DFT results

Sr2Li2STeF2 (P4mm) by rev-vdW-DF2 => conduction-band effective mass 0.44 m0
Mg2LaZnP3 (P6_3/mmc) by v2-sregTM => conduction-band effective mass 0.47 m0